La3RhPd (P-1) was studied in DFT-r2SCAN, where its plasma energy equals 2.45 eV, its root-mean-square Fermi velocity equals 2.75 ×10⁵ m/s, its λ × ρ_0 equals 24.0 ×10⁻¹⁶ Ω m², its lowest Drude plasma frequency equals 2.16 eV, its maximum plasma energy ħω_p equals 2.75 eV and its product of bulk resistivity and mean free path (ρ_0λ) along the optimal axis equals 19.3 ×10⁻¹⁶ Ω m².

Within DFT-r2SCAN, CaFeSi3 (I4mm) is found to have a distance between the nearest iron and silicon atoms of 2.26 Å and a distance between the nearest calcium and silicon atoms of 2.95 Å.

Ni9Ga2Ge (P4/mmm) was studied in DFT-r2SCAN, where its R at λ = 450 nm equals 62 %, its R at λ = 550 nm equals 69 %, its R at λ = 633 nm equals 68 % and its R at λ = 650 nm equals 69 %.

NbVWMo (F-43m) was studied in DFT-r2SCAN, where its distance between the nearest niobium and molybdenum atoms equals 2.73 Å, its distance between the nearest niobium and vanadium atoms equals 2.73 Å and its distance between the nearest vanadium and tungsten atoms equals 2.73 Å.

AcBiSnO6 (P-31c) was studied in DFT-r2SCAN, where its computed smallest direct band-gap energy E_g,dir equals 2.55 eV and its computed E_gap with SO coupling equals 2.43 eV.

Within DFT-r2SCAN, SrZn2Ti2O7 (Imm2) is found to have an average atomic basin volume of strontium from Bader analysis of 16.3 Å^3, an average atomic basin volume of zinc from Bader analysis of 9.8 Å^3, an average atomic basin volume of titanium from Bader analysis of 7.4 Å^3 and an average atomic basin volume of oxygen from Bader analysis of 13.6 Å^3.

Within DFT-r2SCAN, Pt3AuB (R-3m) is found to have an average volume per atom of 15 Å3/atom.

CrPd2Au6 (C2/m) was studied in DFT-r2SCAN, where its g(E_F) equals 0.34 per eV per atom.

Tl2Ra3O5Cl2 (I4/mmm) was studied in DFT-r2SCAN, where its compression modulus equals 65 GPa.

Within DFT-r2SCAN, CsRb2AsF6 (P21/c) is found to have a main component V_zz of the EFG tensor at Cs of -7.42 ×10²¹ V/m², a cesium electric field gradient (EFG) asymmetry parameter of 0.42, a magnitude of e²qQ/h at the Cs site of 0.616 MHz, a highest Cs NQR frequency of 0.130 MHz, a main component V_zz of the EFG tensor at Rb of 3.28 ×10²¹ V/m² and a rubidium electric field gradient (EFG) asymmetry parameter of 0.95.

Within DFT-r2SCAN, Mn4InGaC2 (P-6m2) is found to have a CIELAB lightness L* of 78, a CIELAB a* (+ red, − green) of -2, a CIELAB b* of 6 and a chroma C* of 6.

Within DFT-r2SCAN, Ba3Ga2Si2 (Immm) is found to have a shortest Ga–Ga distance of 2.49 Å, a distance between the nearest gallium and silicon atoms of 2.53 Å, a distance between the nearest barium and silicon atoms of 3.47 Å and a distance between the nearest barium and gallium atoms of 3.48 Å.